Computed values

1. Ga1 In1 S1 Se1, atomically thin sheet: PBEsol+D3(BJ) conduction band minimum below the vacuum level 4.5 eV
2. MoSe2, sheet, on the lattice of MoS2: HSE conduction band minimum below the vacuum level 3.6 eV